First-principles data

crystal; system; functional; remark; adsorption energy (negative if bound) [eV]
InMe3 adsorbed on bare anatase TiO2(001); coverage 0.78 per nm², intact; r²SCAN+rVV10; "not checked against measurements; partly dissociated, with a bond stretched by over 18%; the real surface's reconstruction is left out; the surface is metastable, as it has a lower form; at best metastable, as a reacted form is lower in r2SCAN+rVV10; a bond of the surface opens"; -1.91